First-principles data

* Li7GaSi2 in Amm2: derived from the RPA on formation and cohesion (on PBEsol's orbitals) random-phase approximation (RPA) formation energy E_f normalized per Li atom -0.39 eV
* Li₃Pd in Fm3̄m: derived from the RPA on formation and cohesion (on PBEsol's orbitals) random-phase approximation (RPA) formation energy E_f normalized per Li atom -0.36 eV
* LiMgGa₂ in I4/mmm: derived from the RPA on formation and cohesion (on PBEsol's orbitals) random-phase approximation (RPA) formation energy E_f normalized per Li atom -0.91 eV
* Li₉Pd₂ in C2/m: derived from the RPA on formation and cohesion (on PBEsol's orbitals) random-phase approximation (RPA) formation energy E_f normalized per Li atom -0.23 eV